When hexagonal iron tin germanide Fe2SnGe (P6/mmm, no. 191) is calculated with r²SCAN, the mass per unit volume is 7.54 g/cc, the energy relative to competing phases is 106 meV/atom, the cohesive energy E_c is 4.06 eV per atom and the electronic DOS g(E_F) is 0.46 per eV per atom.